Calculated properties

With HSE06 + SOC, we obtain for BiLaS₃ (P2₁/m) an intrinsic conductivity normalised by the scattering time τ along the axis of highest σ at 900 K of 0.0040 ×10¹⁸ per Ω m s, a second-largest eigenvalue of the σ/τ tensor at zero doping and 900 K of 0.0015 ×10¹⁸ per Ω m s and an undoped conductivity-to-relaxation-time ratio in the third most conductive principal direction at 900 K of 0.00084 ×10¹⁸ per Ω m s. With r2SCAN + SOC, we obtain for C₂ErW (Pnma) (remark: The undoped crystal's own electrons and holes change the coefficient by 10 μV/K or more up to 10²¹ per cm³ at 300 K, up to 10²¹ at 600 K and up to 10²¹ at 900 K, and the second set's often at heavier doping and lower temperature too. Those values, of which some even have their sign reversed, hang on the overlap, and on giving electrons and holes the same relaxation time. r2SCAN can close a real gap) an intrinsic electron or hole concentration at 300 K of 2e+21 cm⁻³, an intrinsic electron or hole concentration at 600 K of 2.1e+21 cm⁻³ and an intrinsic electron or hole concentration at 900 K of 2.3e+21 cm⁻³. With r2SCAN+rVV10 and r2SCAN, we obtain for ordered W₀.₅Mo₀.₅Se₂ (P3̄m1) a centre wavenumber of the strongest Raman band of 254 cm⁻¹, an area fraction of the most intense Raman line in per cent of 45, a scattering efficiency of the strongest Raman line of 2000 ×10⁻⁹ per cm per sr, a Raman efficiency summed over all modes of 4400 ×10⁻⁹ per cm per sr and a Tr(ε∞)/3 of 12.30. Calculations on electrons in RbCu2TaTe4 (Ama2) with r2SCAN + SOC (remark: The undoped crystal's own electrons and holes change the coefficient by 10 μV/K or more up to 10¹⁸ per cm³ at 900 K, and the second set's often at heavier doping and lower temperature too. Those values hang on the gap, and on giving electrons and holes the same relaxation time. r2SCAN usually makes a gap too narrow. HSE06 gives these bands a gap of 1.70 eV) yield a thermopower at 900 K for a doping level of 1e+18 cm⁻³ of -693 μV K⁻¹, a thermopower at 900 K for a doping level of 1e+19 cm⁻³ of -569 μV K⁻¹, a thermopower at 900 K for a doping level of 1e+20 cm⁻³ of -371 μV K⁻¹ and a thermopower at 900 K for a doping level of 1e+21 cm⁻³ of -171 μV K⁻¹.